First-principles data

formula, space group, functional, result, lab value
YPtIn, P-62m, r²SCAN, "direction-averaged CLTE at 300 K (full QHA with r2SCAN) 12.6 ×10⁻⁶ K⁻¹; proportion of the positive part of the thermal expansion coefficient α at 300 K cancelled by phonons with Grüneisen parameter γ < 0, from the r2SCAN functional 1 %", -
filled skutterudite ThFe4P12, -, r²SCAN, "direction-averaged CLTE at 300 K (full QHA with r2SCAN) 7.2 ×10⁻⁶ K⁻¹; proportion of the positive part of the thermal expansion coefficient α at 300 K cancelled by phonons with Grüneisen parameter γ < 0, from the r2SCAN functional 0.0 %", -
CaLaAu2Ge2, "P-3m1, #164", "r²SCAN, fully quasi-harmonic", direction-averaged CLTE at 300 K (full QHA with r2SCAN) 12.3 ×10⁻⁶ K⁻¹, -
LuO(OH) (lutetium oxide hydroxide), "Pmn2_1, #31", r²SCAN+D4, "direction-averaged CLTE at 300 K (full QHA with r2SCAN) 7.5 ×10⁻⁶ K⁻¹; degree of cancellation of the positive CTE contribution by negative thermal expansion (NTE) modes at T = 300 K, calculated with r2SCAN 4 %", -
MoB, I41/amd, r²SCAN, "direction-averaged CLTE at 300 K (full QHA with r2SCAN) 5.6 ×10⁻⁶ K⁻¹; proportion of the positive part of the thermal expansion coefficient α at 300 K cancelled by phonons with Grüneisen parameter γ < 0, from the r2SCAN functional 0.0 %", -
hexagonal La2O3, P-3m1, "r²SCAN, fully quasi-harmonic", direction-averaged CLTE at 300 K (full QHA with r2SCAN) 14.4 ×10⁻⁶ K⁻¹, linear thermal expansion coefficient = 12.01 10⁻⁶/K (300 to 1273 K)